Simulation summary

HfSiO4 (I41/amd, no. 141), F(O)-F(O) associate, charge +1, spin 1/2, about C2 symmetry, nucleus: O with 1 Si at 1.63 Å and 2 Hf at 2.12 to 2.26 Å, 3.49 Å from the atom with the most spin, mean of 2 alike / DD-PBE0 on HSE06 geometries (remark: this charge is never the stable one) / isotropic ¹⁷O HFCC -1.36 MHz / ¹⁷O anisotropic hfi parameter (A∥ − a)/2 -0.56 MHz / CQ(¹⁷O) -2.87 MHz / Voronoi atomic spin population ρ 0.003 electrons
monoclinic ZrO2 (P21/c), Hf on Zr's site next to interstitial O, charge -1, spin 1/2, about C1 symmetry, nucleus: O with 1 O at 2.04 Å, 1 Hf at 2.08 Å and 2 Zr at 2.15 to 2.21 Å, 2.04 Å from the atom with the most spin / PBEsol on HSE06 geometries (remark: this charge is never the stable one) / isotropic ¹⁷O HFCC -36.4 MHz / ¹⁷O anisotropic hfi parameter (A∥ − a)/2 -60.8 MHz / CQ(¹⁷O) -3.92 MHz / Voronoi atomic spin population ρ 0.379 electrons
α-quartz SiO2 (P3221), N on O's site next to interstitial Na, charge -1, spin 1/2, about C1 symmetry, nucleus: O with 2 Si at 1.63 Å, 4.08 Å from the atom with the most spin / hybrid DFT (HSE06) (remark: this charge is never the stable one) / isotropic ¹⁷O HFCC -11.1 MHz / ¹⁷O anisotropic hfi parameter (A∥ − a)/2 -0.79 MHz / CQ(¹⁷O) -5.41 MHz / asymmetry of the EFG tensor 0.31 / Voronoi atomic spin population ρ 0.019 electrons / l = 0 projected spin population in the atom's PAW sphere 0.001 electrons
sapphire (Al2O3), Tc(Al), charge +3, spin 1/2, about C1 symmetry, nucleus: O with 1 Tc at 1.84 Å and 3 Al at 1.93 to 2.16 Å, 1.84 Å from the atom with the most spin / PBEsol on HSE06 geometries / isotropic ¹⁷O HFCC -1.08 MHz / ¹⁷O anisotropic hfi parameter (A∥ − a)/2 -14.6 MHz / CQ(¹⁷O) -2.47 MHz / Voronoi atomic spin population ρ 0.081 electrons